formula & case & theory & remark & neodymium dissolution energy (hexagonal Nd2O3 in, monoclinic HfO2 out) [eV per Nd] & change in the vacuum level difference across the slab relative to the undoped slab (surface closer to the dopants minus surface farther away) [eV] \\
\hline
freestanding Hf0.5Zr0.5O2 membrane with (101) faces and 6 cation layers, derived from the tetragonal P42/nmc polymorph & (hkl) relative to a 3.6 Å × 3.6 Å × 5.2 Å cell, planes alternately Hf and Zr, adsorbate-free, 2 Nd on Hf sites with 1 V_O per 45 Å² cell, dopants one cation layer below the surface & PBEsol on r²SCAN+rVV10 geometries & not checked against measurements; the doped film is only metastable & -0.653 & -1.18 \\